DFT results

## amorphous InGaZnO4 cooled from the melt at 270 K/ps, O atom (bonded to 2 In and 1 Ga; 3.56 Å from the defect) at interstitial H (charge +1; as a hydroxyl; nearest metals Ga at 2.4 Å, Zn at 2.6 Å, Ga at 2.6 Å, In at 2.7 Å and In at 2.7 Å)
HSE06 on r²SCAN geometries results
remark: such values missed their lab check; a learned potential made the glass
oxygen-17 quadrupolar coupling C_Q: 5.06 MHz